| Formula | Space group | Functional | Result |
|---|---|---|---|
| Ce2Ni7-type La2Ni7 | - | DFT (r2SCAN) | logarithmic volume derivative of the magnetic moment 2.40; bulk modulus 130 GPa |
| monoclinic sodium uranium tin telluride (Na3USn2Te6) | C2/m, monoclinic | r2SCAN+rVV10 | conduction-band effective mass 4.10 m0 |
| monoclinic potassium thallium chloride (KTl5Cl6) | C2/m, monoclinic | r2SCAN+rVV10 | ρ 5.53 g/cm^3 |
| C18H18Bi2Br6S4 | P-1 | r2SCAN+rVV10 | conduction-band effective mass 1.50 m0 |
| cubic strontium palladium hafnium oxide (Sr2PdHfO6) | Fm-3m, cubic | DFT (r2SCAN) | energy above the convex hull 14 meV/atom; cohesive energy E_c 5.74 eV/atom; ρ 7.16 g/cm^3; ΔH_f (incl. SOC) -2.634 eV/atom |
| cubic titanium tin nitride (Ti6Sn2N) | Fm-3m, cubic | DFT (r2SCAN) | average Bader volume per Ti atom 12.7 Å3; average Bader volume per Sn atom 28.3 Å3; average Bader volume per N atom 12.1 Å3 |
| Mg8RuIn2 | Immm | DFT (r2SCAN) | magnitude of e²qQ/h at the In site 120 MHz; position of the highest-frequency peak in the indium NQR spectrum 19.6 MHz |
| ZnCoP2O7 | P-1 | r2SCAN+U | average partial charge on zinc by Bader partitioning 1.45 e; average partial charge on cobalt by Bader partitioning 1.50 e; average partial charge on phosphorus by Bader partitioning 3.88 e; average partial charge on oxygen by Bader partitioning -1.53 e |
| monoclinic zinc niobium selenide (ZnNb2Se4) | C2/m, monoclinic | DFT (r2SCAN) | dip position in the reflection spectrum 690 nm; minimum reflectance of the dip 31 % |
| triclinic C10H7BrClNO | P-1, triclinic | r2SCAN+rVV10 | elastic constant C11 17.6 GPa; elastic constant C12 8.2 GPa; elastic constant C13 8.8 GPa; elastic constant C22 17.3 GPa; elastic constant C23 5.9 GPa; elastic constant C33 30.9 GPa |
| rhombohedral rhodium tin sulfide (Rh2Sn3S3) | R-3, rhombohedral | DFT (r2SCAN) | average volume per atom 20.9 Å³ per atom |
| monoclinic Y-Pd-Zn compound Y2Pd2Zn3 | C2/m, monoclinic | DFT (r2SCAN) | interband ε_2 at 3 eV 7.5; interband ε_2 at 5 eV 6.2 |
| monoclinic CmSiS3 | P21/c, monoclinic | DFT (r2SCAN) | bandgap calculated with spin–orbit coupling (SOC) 1.87 eV |
| CuMnGeS4 | Imma | DFT (r2SCAN) | V_zz(Cu) 0.26 ×10²¹ V/m²; η of the EFG at Cu 0.28; magnitude of e²qQ/h at the Cu site 1.37 MHz; position of the highest-frequency peak in the copper NQR spectrum 0.693 MHz; V_zz(Mn) 0.39 ×10²¹ V/m²; η of the EFG at Mn 0.04 |
| orthorhombic Mg-Ag-In compound Mg2Ag7In2 | Imm2, orthorhombic | DFT (r2SCAN) | Ag 4d partial density of states at the Fermi level per eV per Ag atom 0.038; In 5s partial density of states at the Fermi level per eV per In atom 0.075; In 5p partial density of states at the Fermi level per eV per In atom 0.65 |
| monoclinic francium cerium fluoride (Fr5Ce2F12) | C2/m, monoclinic | r2SCAN+U | Ce–F nearest-neighbor distance 2.28 angstrom; Fr–F nearest-neighbor distance 2.80 angstrom |